First-principles data

monoclinic HfO2 (space group P21/c), interstitial Rh, charge 0, spin 1/2, about C1 symmetry, nucleus: Hf with 7 O at 2.13 to 2.26 Å and 1 Rh at 2.46 Å, 2.46 Å from the atom with the most spin by HSE06 (remark: hardly checked against measurements for such a metal; this charge is never the stable one; the isotropic part lacks core polarization) → isotropic ¹⁷⁷Hf hyperfine coupling a -16.5 MHz, axial ¹⁷⁷Hf hyperfine coupling b (A∥ = a + 2b) -1.10 MHz